DFT results

At the optB88-vdW//rev-vdW-DF2 level, SiH$_2$Cl$_2$* dissociation into SiH$_2$Cl* and Cl* on Si-terminated TaSi$_2$(10-12) with 15.7 preadsorbed F atoms per nm² (1.53 nm² cell) (remark: the same calculation in rev-vdW-DF2 missed its lab check on clean surfaces' barriers; the surface itself rearranges; the layer rearranges into a lower form than its reference; it may split as it lands; the layer has a lower arrangement that the search missed; counts from the reactant's rearranged layer; the top may be too high, as its layer is in a higher form than the reactant's; the search may have missed a lower arrangement of the layer; may include a further rebuilding of the surface) shows a reaction barrier measured from the adsorbed reactant of 3.11 eV.

According to RPBE//rev-vdW-DF2, Al(CH$_3$)$_2$Cl(ads) → Al(CH$_3$)$_2$(ads) + Cl(ads) on Al-terminated D023-ZrAl$_3$(110) has a reaction barrier measured from the adsorbed reactant of 0.08 eV and a saddle-point energy with respect to the gaseous reactant of -0.51 eV.

According to optB88-vdW//rev-vdW-DF2, the bond-breaking step that turns adsorbed HN(CH$_3$)$_2$ into adsorbed N(CH$_3$)$_2$ plus hydrogen adatom on Al/Ru-terminated RuAl(110) (remark: the same calculation in rev-vdW-DF2 missed its lab check) has a reaction barrier measured from the adsorbed reactant of 1.12 eV and a saddle-point energy with respect to the gaseous reactant of -0.18 eV.

At the optB88-vdW//rev-vdW-DF2 level, the reaction HCOOH* → HCO* + OH* on Ru(10-15) precovered with 2.4 Me-amd per nm² (1.69 nm² cell, Me-amd: N,N'-dimethylacetamidinate) (remark: the same calculation in rev-vdW-DF2 missed its lab check on clean surfaces' barriers) shows a reaction barrier measured from the adsorbed reactant of 0.18 eV.

According to optB88-vdW//rev-vdW-DF2, the bond-breaking step that turns adsorbed CHCHCHCHCH into adsorbed CHCHCCHCH plus hydrogen adatom on Co/Si-terminated CoSi$_2$(110) (remark: the same calculation in rev-vdW-DF2 missed its lab check) has a reaction barrier measured from the adsorbed reactant of 0.61 eV.

At the rev-vdW-DF2 level, the formation of Rh(CH$_2$CHCH)(CO)$_2$* and H* from Rh(CH$_2$CHCH$_2$)(CO)$_2$* on the Al/Rh-terminated RhAl(110) slab with C$_2$H$_5$ preadsorbed at a surface density of 4.0 nm⁻² (1.01 nm² cell) (remark: this method missed its lab check on clean surfaces' barriers; the layer rearranges into a higher form than its reference, and a lower one may exist; the barrier may be too high, as the path starts above the reactants' lowest state) shows a reaction barrier measured from the adsorbed reactant of 1.42 eV.

At the RPBE//rev-vdW-DF2 level, the reaction Cu(P(CH3)3)(Cp)* → Cu(cyclo[CCHCHCHCH])(P(CH3)3)* + H* on Al-terminated θ-CuAl2(001) precovered with 6.0 C2H5 per nm² (1.83 nm² cell) (remark: the surface itself rearranges; it may split as it lands; the barrier may be too high, as the path starts above the reactants' lowest state; the layer rearranges into a higher form than its reference, and a lower one may exist; the search may have missed a lower arrangement of the layer; the reactant is unbound in this method, so this means little) shows a reaction barrier measured from the adsorbed reactant of 4.01 eV.

At the RPBE//rev-vdW-DF2 level, the reaction AlH2(iPr-amd)* → AlH(iPr-amd)* + H* on Al-terminated Ni2Al3(10-11) (iPr-amd: N,N'-diisopropylacetamidinate) (remark: the top lies below the separated reactants or products) shows a reaction barrier measured from the adsorbed reactant of -0.53 eV and a saddle-point energy with respect to the gaseous reactant of -0.73 eV.

At the optB88-vdW//rev-vdW-DF2 level, the reaction Hf(MeCp)* → Hf(cyclo[C(CH2)CHCHCHCH])* + H* on Hf/N-terminated HfN(100) (remark: the same calculation in rev-vdW-DF2 missed its lab check; the barrier may be too low, as DFT didn't follow the whole path) shows a reaction barrier measured from the adsorbed reactant of 0.84 eV.

At the r²SCAN+rVV10//rev-vdW-DF2 level, the reaction SiH3N(CH3)2* → N(CH3)2* + SiH3* on Si-terminated tetragonal MoSi2(112) precovered with 1.8 C6H6 per nm² (1.65 nm² cell) (remark: the same calculation in rev-vdW-DF2 missed its lab check on clean surfaces' barriers; an adsorbed state may be short-lived; the barrier may be too high, as the path starts above the reactants' lowest state; the surface itself rearranges) shows a reaction barrier measured from the adsorbed reactant of 1.14 eV.

According to RPBE//rev-vdW-DF2, the reaction H2O2* → OOH* + H* on Ir(111) precovered with 2.5 Me-amd per nm² (1.61 nm² cell, Me-amd: N,N'-dimethylacetamidinate) has a reaction barrier measured from the adsorbed reactant of 0.70 eV.

At the RPBE//rev-vdW-DF2 level, the elementary step CH$_2$CH(CH$_2$)NH* + * → CH$_2$CH(CH$_2$)N* + H* on NiAl(100) with Al termination shows a reaction barrier measured from the adsorbed reactant of 1.76 eV.

According to r²SCAN+rVV10//rev-vdW-DF2, the reaction Sc(Me-amd)Cp2* → Sc(cyclo[CCHCHCHCH])(Me-amd)(Cp)* + H* on Al/Sc-terminated Al3Sc(111) precovered with 6.9 CH3 per nm² (2.03 nm² cell, Me-amd: N,N'-dimethylacetamidinate) (remark: the same calculation in rev-vdW-DF2 missed its lab check on clean surfaces' barriers) has a reaction barrier measured from the adsorbed reactant of 2.01 eV and a saddle-point energy with respect to the gaseous reactant of 1.29 eV.

According to r²SCAN+rVV10//rev-vdW-DF2, the reaction Rh(acac)(cod)* → Rh(cyclo[CH2CH2CHCHCH2CHCHCH])(acac)* + H* on Rh(211) precovered with 7.9 O per nm² (1.78 nm² cell, acac: acetylacetonate, cod: 1,5-cyclooctadiene) (remark: the same calculation in rev-vdW-DF2 missed its lab check on clean surfaces' barriers; the surface itself rearranges; the barrier may be too high, as the path starts above the reactants' lowest state; the slab's lower magnetic state isn't used) has a reaction barrier measured from the adsorbed reactant of 1.19 eV.

At the optB88-vdW//rev-vdW-DF2 level, the reaction MoCp(CO)2(NO)* → MoCp(CO)(NO)* + CO* on Mo(321) precovered with 10.8 H per nm² (1.67 nm² cell) (remark: the same calculation in rev-vdW-DF2 missed its lab check on clean surfaces' barriers; an adsorbed state may be short-lived) shows a reaction barrier measured from the adsorbed reactant of 0.51 eV.

According to optB88-vdW//rev-vdW-DF2, the decomposition of CH$_2$CH* into C$_2$H$_2$* and H* over Si/Ti-terminated TiSi$_2$(131) in the C54 phase (lattice constants ordered a < b < c) (remark: the same calculation in rev-vdW-DF2 missed its lab check) has a reaction barrier measured from the adsorbed reactant of 0.73 eV.

At the r²SCAN+rVV10//rev-vdW-DF2 level, the SiICH$_3$* fragmentation step giving CH$_3$* + SiI* on a Ti$_5$Si$_3$(0001) slab with an Si/Ti mixed termination (remark: the same calculation in rev-vdW-DF2 missed its lab check; run without spin, with rev-vdW-DF2's change with spin added; the program warned about an electronic state; the saddle has no imaginary mode on a rigid slab) shows a reaction barrier measured from the adsorbed reactant of 1.32 eV.

According to rev-vdW-DF2, the reaction SiCl* → Cl* + Si* on Ru/Si-terminated CsCl-type RuSi(110) precovered with 6.2 P per nm² (0.97 nm² cell) (remark: this method missed its lab check on clean surfaces' barriers; the barrier may be too high, as the path starts above the reactants' lowest state; the surface itself rearranges) has a reaction barrier measured from the adsorbed reactant of 0.71 eV and a coverage-induced shift of the transition-state energy from its clean-surface value, both relative to the gas phase of 0.31 eV.

At the rev-vdW-DF2 level, chlorine transfer from adsorbed SiClF$_3$ to the Si-terminated HfSi(210) surface (b < c < a setting) to form adsorbed SiF$_3$ (remark: this method missed its lab check) shows a reaction barrier measured from the adsorbed reactant of 0.17 eV and a saddle-point energy with respect to the gaseous reactant of -0.28 eV.

At the r²SCAN+rVV10//rev-vdW-DF2 level, the reaction NiCp(NO)* → Ni(NO)* + (Cp)* on Si-terminated NiSi2(111) precovered with 2.6 N(CH3)2 per nm² (1.15 nm² cell) (remark: the same calculation in rev-vdW-DF2 missed its lab check on clean surfaces' barriers) shows a reaction barrier measured from the adsorbed reactant of 0.46 eV, a saddle-point energy with respect to the gaseous reactant of -1.04 eV and a coverage-induced shift of the transition-state energy from its clean-surface value, both relative to the gas phase of 0.42 eV.

According to rev-vdW-DF2, the reaction SiH3N(CH3)2* → N(CH3)2* + SiH3* on Si-terminated MnP-type RhSi(011) (axes b < a < c) precovered with 7.6 Cl per nm² (1.58 nm² cell) (remark: this method missed its lab check on clean surfaces' barriers; the layer rearranges into a higher form than its reference, and a lower one may exist) has a reaction barrier measured from the adsorbed reactant of 0.47 eV.

According to rev-vdW-DF2, the reaction [CH3][N]1[SiH2]2[N]([CH3])[C]12[CH3]* → [CH3][N]1[SiH]2[N]([CH3])[C]12[CH3]* + H* on Ni/Si-terminated NiSi(010) (axes b < a < c) (remark: this method missed its lab check; a bond is so stretched that an adsorbate may be little more than its pieces) has a reaction barrier measured from the adsorbed reactant of 0.17 eV.

At the r²SCAN+rVV10//rev-vdW-DF2 level, *Al(C$_2$H$_5$)$_3$ decomposition to *Al(C$_2$H$_5$)$_2$ + *C$_2$H$_5$ over the Al-terminated (110) facet of Al$_3$Ta already covered by 7.2 Cl adatoms per nm² (1.4 nm² cell) (remark: the same calculation in rev-vdW-DF2 missed its lab check on clean surfaces' barriers; the surface itself rearranges; the layer rearranges into a lower form than its reference; the barrier may be far too high, as the path may not begin at the reactant's lowest pose; counts from the reactant's rearranged layer; the top may be too high, as its layer is in a higher form than the reactant's; may include a further rebuilding of the surface) shows a reaction barrier measured from the adsorbed reactant of 0.72 eV.